| compound | space group | method | result |
|---|---|---|---|
| BaScPt2Ga2 | P-3m1 | r²SCAN | theoretical band gap 0.0 eV |
| GaHfTa2N2 | P63/mmc | r²SCAN | mean Bader charge (Ga) -0.59 e; mean Bader charge (Hf) 2.07 e; mean Bader charge (Ta) 1.17 e; mean Bader charge (N) -1.91 e |
| Rb2Hg3Te2 | C2/m | r²SCAN+rVV10 | mean electron mass 0.22 m_e |
| VAsTe | Immm | r²SCAN | states at Fermi level with spin-orbit coupling 0.30 per eV per atom |
| Sc8PTe4Se3 | R-3m | r²SCAN | energy of formation -1.6 eV/atom |
| Y4ZrCo5 | P4/mmm | r²SCAN | theoretical band gap 0.0 eV |
| La2CoSi3 | Fmmm | r²SCAN | mean Bader basin volume (La) 22.2 Å³; mean Bader basin volume (Co) 18.1 Å³; mean Bader basin volume (Si) 21.8 Å³ |
| LaIrSn3 | I4mm | r²SCAN | interband ε2 (3 eV) 16; interband ε2 (5 eV) 8.5 |
| CaBi2Cu2O4Se2 | I4/mmm | r²SCAN+rVV10 | absorption of a small sphere in water (400 to 700 nm) 6.9 μm²/μm³; absorption of a small sphere in water (700 to 1350 nm) 20 μm²/μm³ |
| CaPdTeO6 | P-31c | r²SCAN | mean Bader charge (Ca) 1.68 e; mean Bader charge (Pd) 1.53 e; mean Bader charge (Te) 3.39 e; mean Bader charge (O) -1.10 e |
| PtB | R-3m | r²SCAN | energy of formation -0.2 eV/atom |
| BaZn3Sn4O12 | Im-3 | r²SCAN | shear modulus 85.4 GPa; Young's modulus 223 GPa; Poisson ratio 0.30; density 7.02 g/cm³; hydrostatic bulk modulus 188 GPa; universal anisotropy index 0.20 |
| KLuBeS3 | Cmcm | r²SCAN | hole mass (along a) 0.30 m_e; hole mass (along c) 4.5 m_e; hole mass (along b) 6.0 m_e |
| YFeSbO6 | P312 | r²SCAN+U | elastic constant (C11) 273 GPa; elastic constant (C12) 132 GPa; elastic constant (C13) 100 GPa; elastic constant (C33) 188 GPa; elastic constant (C44) 79.2 GPa; elastic constant (C15) 24.2 GPa |
| Rb2HgNpBr6 | R3 | r²SCAN+U | volume 45 Å³/atom |
| CaLaCuSi3 | Fmmm | r²SCAN | states at the Fermi level per eV per atom of its element (Ca 3d) 0.34; states at the Fermi level per eV per atom of its element (La 5d) 1.13; states at the Fermi level per eV per atom of its element (La 4f) 0.056; states at the Fermi level per eV per atom of its element (Cu 3d) 0.11; states at the Fermi level per eV per atom of its element (Si 3p) 0.22 |